r2SCAN ΔSCF on r2SCAN+rVV10 geometries gives a Cr atom (bonded to 2 O and 2 Cl) of gaseous dichlorodioxochromium (CrO2Cl2) (molecule in vacuo) (remark: functionals disagree widely; less sure for a transition metal in a compound) a chromium 2p3/2 core-electron binding energy shift (ΔCEBE) from Cr bonded to 6 C in gaseous Cr(CO)6 of 5.07 eV, an initial-state contribution to the chromium 2p3/2 chemical shift from chromium with 6 bonded carbon neighbours in Cr(CO)6 vapour of 4.26 eV and a Cr 2p3/2 BE shift due to final-state effects, referenced to Cr with 6 bonded C neighbors in Cr(CO)6 vapor of 0.81 eV.